Task: estimate the DFT-r2SCAN result for Au3RuLa4 in P4/mmm.
Answer: volume 25.7 Å³ per atom

Task: estimate the r2SCAN+U result for NiTi3Sn2P6O24 in R3.
Answer: volume 13.0 Å³ per atom

Q: What does DFT-r2SCAN give for TiRh3Ga2 in Cmmm?
A: The volume is 13.9 Å³ per atom.

Task: estimate the r2SCAN+U result for Pu2CsF7 in Cmmm.
Answer: volume 20.5 Å³ per atom